Simulation summary

According to GGA-PBEsol, GaAlS$_{3}$ (space group Pmn2$_{1}$) has a hole conductivity effective mass (directional harmonic mean) of 1.130 m₀.

At the vdW-DF-cx level, ReMo$_{3}$S$_{4}$Te$_{4}$ (space group P3m1) shows a mean density of states in a window of roughly ±0.4 eV centred on E$_{F}$ of 0.283 states/eV per atom.

According to DFT-LDA, TiPtPd2Si4 (space group Pm) (at 10 GPa) has an a-axis lattice constant of 5.733 Å, a b-axis length of 2.966 Å, a lattice constant c of 6.417 Å, a ρ of 8.646 g/cm3, an avg. NN distance r$_{NN}$ of 2.445 Å and an average distance from the Pd site to its 12 nearest neighbors of 2.709 Å.

At the SCAN level, ReWS2Se2 (space group P3m1) (at 4.5 GPa) shows a theoretical band gap of 0.00 eV.

According to GGA-PBE, Ti$_{2}$CoAl (space group P4/mmm) has a volume of 14.7 Å^3/atom.

According to PBE+D3(BJ), BiSb$_{3}$SeTe$_{5}$ (space group Cm) (-4.5% biaxial strain in the (100) plane) has an a-axis lattice constant of 20.92 Å, a b-axis length of 4.065 Å, a lattice constant c of 7.039 Å, a ρ of 7.210 g/cm3, an avg. NN distance r$_{NN}$ of 2.971 Å and a minimum distance from Bi to its nearest neighbors of 3.028 Å.

According to GGA-PBEsol, LuIn$_{3}$ (space group Pm$\bar{3}$m) (on the lattice of LaIn3) (remark: doubtful) has a mean density of states in a window of roughly ±0.2 eV centred on E$_{F}$ of 0.401 states/eV per atom and a ⟨v$_{F}$⟩ of 8.091 10⁵ m/s.

According to rVV10, CdCl2-type CoCl2 (space group R-3m) (+1.6% uniaxial strain along [11-20], other dimensions held) (remark: without LO-TO splitting) has a maximum zone-center phonon frequency (no LO-TO splitting) of 245 1/cm.